A Ni dopant on a Fe site in B₆Fe₂U (space group Immm) (25% Ni doping) was studied in HSE06, where its density of states within about 0.4 eV of the Fermi energy equals 0.203 states/eV per atom, its spin polarization around the Fermi energy equals -18.63 %, its net spin magnetic moment per cell equals 9.384 Bohr magnetons and its maximum local spin moment equals 2.137 Bohr magnetons.
Within PBEsol, a Na dopant on a Ca site (5-fold site) in Au₂Ca₄Ge (space group R-3m) (6.25% Na doping) is found to have a density of states within about 0.4 eV of the Fermi energy of 0.369 states/eV per atom.
Within HSE06, a neutral vacant Cr site in Cr₂NbW (space group P4/mmm) (cell size N_atoms = 32) is found to have a density of states within about 0.4 eV of the Fermi energy of 0.592 states/eV per atom.
Within r²SCAN, CoFeSb₄ (space group P2/m) is found to have a density of states within about 0.4 eV of the Fermi energy of 0.347 states/eV per atom, a spin polarization around the Fermi energy of -34.31 % and a maximum local spin moment of 0.817 Bohr magnetons.
Within r2SCAN+rVV10, a neutral O interstitial defect in Au₆CuPd (space group P4/mmm) (cell size N_atoms = 32) is found to have a density of states within about 0.4 eV of the Fermi energy of 0.299 states/eV per atom.
Within HISS, a neutral vacant Zr site in CuIr₂Zr (space group P4/mmm) (cell size N_atoms = 32) is found to have a density of states within about 0.4 eV of the Fermi energy of 0.560 states/eV per atom.
An Y dopant on a Nb site in WC-type niobium(III) nitride (1 out of 18) was studied in PBEsol, where its density of states within about 0.4 eV of the Fermi energy equals 0.264 states/eV per atom.
Cs substituting for Ba in Ba2Mg3Ag (space group R-3m) (1 in 8) was studied in optB86b-vdW, where its density of states within about 0.4 eV of the Fermi energy equals 0.833 states/eV per atom.
Within r2SCAN+SOC, a neutral vacant Au site in Ag₅Au₂Pd (space group Pbam) (cell size N_atoms = 32) is found to have a density of states within about 0.4 eV of the Fermi energy of 0.278 states/eV per atom.
Within PBEsol, a Mn dopant on a Ti site (4-fold site) in BaO₆Ti₄ (space group P4/mmm) (1 out of 12) (remark: doubtful: the cell isn't fully relaxed) is found to have a density of states within about 0.4 eV of the Fermi energy of 0.388 states/eV per atom, a spin polarization around the Fermi energy of -5.02 %, a net spin magnetic moment per cell of 1.263 Bohr magnetons and a maximum local spin moment of 1.489 Bohr magnetons.
Within SCAN, AlB2-type ZrB2 (space group P6/mmm) is found to have a density of states within about 0.4 eV of the Fermi energy of 0.101 states/eV per atom.
Within r²SCAN, a B dopant on a N site (site 1 of 2) in C₃N₄Zr₇ (space group C2/m) (1 out of 12) is found to have a density of states within about 0.4 eV of the Fermi energy of 0.238 states/eV per atom.
A neutral vacant Si site in PdSi₂Ti₂ (space group P4/mbm) (cell size N_atoms = 30) was studied in HISS, where its density of states within about 0.4 eV of the Fermi energy equals 0.397 states/eV per atom.
Within PBEsol, Bi₂Cd₈CsP₄Rb (space group C2/m) is found to have a density of states within about 0.4 eV of the Fermi energy of 0.142 states/eV per atom and an energy relative to the composition-weighted average of RbCd₄P₂Bi and CsCd₄P₂Bi in their R-3m forms of 1.306 meV atom⁻¹.
Ti2N2Se (space group C2/m) was studied in rVV10, where its density of states within about 0.4 eV of the Fermi energy equals 0.172 states/eV per atom.
Within LDA, W3Ru (space group Pm-3n) is found to have a density of states within about 0.4 eV of the Fermi energy of 0.967 states/eV per atom.